Calculated properties

Calculations on Sc₅Ti (space group #65) with r2SCAN yield a mean Bader charge (Sc) of 0.48 e and a mean Bader charge (Ti) of -2.14 e.
Calculations on RbOsCl2F6 (space group Pmmn) with r2SCAN+rVV10 yield a mean Bader charge (Rb) of 0.92 e, a mean Bader charge (Os) of 2.76 e, a mean Bader charge (Cl) of 0.02 e and a mean Bader charge (F) of -0.62 e.
Calculations on Pd₅Pt₆In (space group #71) with r2SCAN yield a mean Bader charge (Pd) of 0.08 e, a mean Bader charge (Pt) of -0.25 e and a mean Bader charge (In) of 1.09 e.
Calculations on Fe₂PtAu (space group #123) with r2SCAN yield a mean Bader charge (Fe) of 0.71 e, a mean Bader charge (Pt) of -0.80 e and a mean Bader charge (Au) of -0.62 e.
With r2SCAN, we obtain for Sc₄PdCu₂Al (space group #166) a mean Bader charge (Sc) of 1.48 e, a mean Bader charge (Pd) of -2.03 e, a mean Bader charge (Cu) of -1.37 e and a mean Bader charge (Al) of -1.14 e.
With r2SCAN, we obtain for Ti5Si2Te (space group I4/mcm) a mean Bader charge (Ti) of 1.04 e, a mean Bader charge (Si) of -1.74 e and a mean Bader charge (Te) of -1.73 e.
Calculations on Ti4TaZn5 (space group P4/mmm) with r2SCAN yield a mean Bader charge (Ti) of 1.02 e, a mean Bader charge (Ta) of 0.53 e and a mean Bader charge (Zn) of -0.92 e.
With r2SCAN+rVV10, we obtain for LiCu₅I₆ (space group #156) a mean Bader charge (Li) of 0.87 e, a mean Bader charge (Cu) of 0.35 e and a mean Bader charge (I) of -0.43 e.
With r2SCAN, we obtain for Y5CuZn4 (space group P4/mmm) a mean Bader charge (Y) of 1.49 e, a mean Bader charge (Cu) of -1.59 e and a mean Bader charge (Zn) of -1.47 e.
With r2SCAN, we obtain for AuSbO4 (space group Cc) a mean Bader charge (Au) of 1.33 e, a mean Bader charge (Sb) of 3.05 e and a mean Bader charge (O) of -1.10 e.
With r2SCAN+rVV10, we obtain for BaPtAuSb2 (space group P21/m) a mean Bader charge (Ba) of 1.31 e, a mean Bader charge (Pt) of -1.10 e, a mean Bader charge (Au) of -0.63 e and a mean Bader charge (Sb) of 0.21 e.
With r2SCAN+U, we obtain for KV₂(P₂O₇)₂ (space group #2) a mean Bader charge (K) of 0.90 e, a mean Bader charge (V) of 2.23 e, a mean Bader charge (P) of 3.89 e and a mean Bader charge (O) of -1.49 e.